Calculated properties

At the DFT-r2SCAN level, Lu3GaO6 (Cmc2_1) shows an average volume per atom of 12.5 Å³/atom. According to DFT-r2SCAN, ZrTiN2 (R-3m) has an average volume per atom of 10.8 Å³/atom. According to PBEsol, Reuss's bound at 300 K, BaPd4Ge12 (Im-3) has a bulk modulus in the Reuss approximation at room temperature calculated with the PBEsol functional of 94.3 GPa. At the r2SCAN+rVV10 level, La2Te (I4/mmm) shows a ΔE vs. competing phases of -8 meV atom⁻¹ and an electronic DOS g(EF) of 0.88 per eV per atom. At the r2SCAN with spin-orbit coupling level, BiHg2F5 (Amm2) shows a uniaxial spin fraction at the CB edge (r2SCAN) of 99 %, a CBM spin splitting (r2SCAN) of 14 meV, a VBM spin splitting (r2SCAN) of 12 meV, a Rashba parameter at the conduction band minimum (r2SCAN) of 0.20 eV Å and a r2SCAN VBM valley splitting of 12 meV. At the r2SCAN+rVV10 level, CsTlSeS2 (Cc) shows a heat of formation of -0.64 eV atom⁻¹. At the DFT-r2SCAN level, NaSn2As3 (P-3m1) shows a heat of formation of -0.16 eV atom⁻¹. At the DFT-r2SCAN level, LuMn2B6 (Immm) shows a heat of formation of -0.55 eV atom⁻¹.